Simulation summary

## film of hexagonal BN(0001) on RbLaO2(0001)
r²SCAN+rVV10 results
work of separation: 0.188 J/m²
shortest distance across: 3.35 Å
interface dipole: -0.0246 eV

## P63/mmc AuSn(10-11) on Fm-3m NaBr(100)
r²SCAN+rVV10 results
remark: this method failed a lab check: work of separation
work of separation: 0.357 J/m²